{"compound": "Y15CdIn15SiO48", "space_group": "P1, #1", "method": "HSE06", "density [g/cm^3]": 6.49}
{"compound": "Cd2Sn7Te10", "space_group": "R-3m", "method": "r²SCAN", "mean atomic volume [A^3/atom]": 33.4}
{"compound": "Nb2Mn2FeSi", "space_group": "Cmcm, #63", "method": "r²SCAN", "density [g/cm^3]": 7.75, "energy relative to competing phases [meV/atom]": 6, "cohesive energy per atom [eV atom⁻¹]": 5.12, "D(EF) [per eV per atom]": 0.71}
{"compound": "Zr7PtB8N2", "space_group": "P-6m2, #187", "method": "r²SCAN", "calculated bandgap [eV]": 0.00}
{"compound": "Y11GaW12O48", "space_group": "Cm, #8", "method": "r²SCAN+U", "formation enthalpy [eV atom⁻¹]": -2.85}
{"compound": "Mn2Ga9", "space_group": "P21/c, #14", "system": "(100) face", "method": "r²SCAN", "WF [eV]": 4.23}
{"compound": "CoNi3Si8", "space_group": "Pm-3m, #221", "system": "(111) face", "method": "r²SCAN", "remark": "on (111), O next to Si, H to Ni", "energy barrier for H2O dissociation from the molecularly adsorbed state (r²SCAN) [eV]": 0.46, "Ea(H2O(g) dissociative adsorption, r2SCAN) [eV]": 0.19, "DFT-r2SCAN transition-state energy for bond cleavage in H2O [eV]": 0.19}
{"compound": "KBa2Pt8", "space_group": "Cm", "system": "no spin", "method": "r²SCAN", "formation enthalpy [eV atom⁻¹]": -0.58}
{"compound": "CsCu2PaSe4", "space_group": "C2/m", "method": "r²SCAN", "formation enthalpy [eV atom⁻¹]": -1.18}
{"compound": "LiNiAl2", "space_group": "Fm-3m, #225", "system": "(110) face, nonmagnetic calculation", "method": "r²SCAN", "surface energy per unit area [J/m²]": 1.34}
{"compound": "La2In3Bi3", "space_group": "Pmmm", "system": "(112) surface", "method": "RPBE", "DFT-RPBE adsorption energy Ead of molecularly adsorbed N2 [eV]": -0.14}
{"compound": "CuAl3Si2O10", "space_group": "Pca21, #29", "method": "r²SCAN", "modulus of rigidity (G) [GPa]": 85, "Young's modulus [GPa]": 216}